Simulation summary

Formula & Method & Remark & Energy change on segregation from the lowest-energy site in bulk W (negative if energetically favourable) [eV] \\
\hline
Si diffusion along the Σ11 (332)[1-10] symmetric tilt grain boundary in bcc W & r²SCAN & this method missed its lab check & -1.35 \\